{"formula": "AlAs (F-43m) with Ge on 6.25% of the As sites (1.4×10²¹ cm⁻³)", "case": "periodic array of neutral dopants, at the undoped r2SCAN lattice, no spin-orbit coupling", "xc": "LAK on r2SCAN geometries", "remark": "not checked against measurements", "mean energy of the Ge p level in the valence band (above the valence band edge) [eV]": -0.56, "bottom of the Ge p level in the valence band (above the valence band edge) [eV]": -0.72, "top of the Ge p level in the valence band (above the valence band edge) [eV]": -0.28, "filling of the Ge p level in the valence band [%]": 100, "share on Ge of the Ge p level in the valence band [%]": 31}